First-principles data

PBE run on Hf₂TiC₃ [I4/mmm] finished: density of states within about 0.2 eV of the Fermi level = 0.137 states/eV per atom
PBEsol run on YHf₂Zr [P-6m2], at 1.5 GPa finished: density of states within about 0.2 eV of the Fermi level = 0.903 states/eV per atom, mean Fermi velocity = 2.697 10⁵ m/s
PBEsol run on γ-TiCu [P4/nmm], +0.75% biaxial strain in the (110) plane finished: density of states within about 0.2 eV of the Fermi level = 0.603 states/eV per atom, mean Fermi velocity = 3.826 10⁵ m/s, energy relative to the unstrained cell = 1.181 meV/atom, mean in-plane stress, positive in tension = 2.005 GPa
r2SCAN run on RuCuAl2 [Cmme], +2.4% uniaxial strain along [100], other dimensions held finished: density of states within about 0.2 eV of the Fermi level = 0.492 states/eV per atom, energy relative to the unstrained cell = 8.185 meV/atom, uniaxial stress, positive in tension = 7.966 GPa
LDA run on CsCl-type CaPd [Pm-3m] finished: density of states within about 0.2 eV of the Fermi level = 0.388 states/eV per atom, Drude plasma energy (mean over directions) = 4.700 eV, resistivity times mean free path, ρλ (mean over directions) = 16.46 10⁻¹⁶ Ω m²
r2SCAN run on Cd₂CrGe₂ [Imm2] finished: density of states within about 0.2 eV of the Fermi level = 0.294 states/eV per atom, spin polarisation near the Fermi level = 30.20 %, largest spin moment on one atom = 3.908 μB
rev-vdW-DF2 run on 1T-PtTe₂, -1% biaxial strain in the (10-10) plane finished: density of states within about 0.2 eV of the Fermi level = 0.429 states/eV per atom, energy relative to the unstrained cell = 1.607 meV/atom, mean in-plane stress, positive in tension = -1.036 GPa
PBE run on TiVPbS₆, two-dimensional structure, on the lattice of TiVSnS6 finished: density of states within about 0.2 eV of the Fermi level = 0.354 states/eV per atom
r2SCAN+rVV10 run on Ir2Cu [I4/mcm] finished: density of states within about 0.2 eV of the Fermi level = 1.233 states/eV per atom
PBE run on PtPdNi₂Si₄ [Pm], +1.6% biaxial strain in the (010) plane finished: density of states within about 0.2 eV of the Fermi level = 0.288 states/eV per atom
PBEsol run on siderite (FeCO₃), -1.5% uniaxial strain along [1-100] finished: density of states within about 0.2 eV of the Fermi level = 0.917 states/eV per atom, spin polarisation near the Fermi level = -100 %, largest spin moment on one atom = 3.382 μB, energy relative to the unstrained cell = 0.848 meV/atom, uniaxial stress, positive in tension = -1.945 GPa; vs observed: unstrained FeCO3 (calcite type, R-3c): ordered moment 5 μB (for Fe, neutron diffraction)
revTPSS run on BaTaInSi₂ [Cmmm] finished: density of states within about 0.2 eV of the Fermi level = 0.702 states/eV per atom
PBE run on YNi2B2C [I4/mmm], +2% biaxial strain in the (001) plane, other dimensions held finished: density of states within about 0.2 eV of the Fermi level = 0.493 states/eV per atom, energy relative to the unstrained cell = 10.43 meV/atom, mean in-plane stress, positive in tension = 7.417 GPa
revPBE+D3(BJ) run on SrAl₄ [I4/mmm], +3% uniaxial strain along [001] (remark: doubtful) finished: density of states within about 0.2 eV of the Fermi level = 0.261 states/eV per atom
PBE run on Hf₃N₂ [R3m], +0.75% biaxial strain in the (0001) plane finished: density of states within about 0.2 eV of the Fermi level = 0.615 states/eV per atom, energy relative to the unstrained cell = 1.802 meV/atom, mean in-plane stress, positive in tension = 2.688 GPa
rSCAN run on CSi₅ [P3m1] finished: density of states within about 0.2 eV of the Fermi level = 0.065 states/eV per atom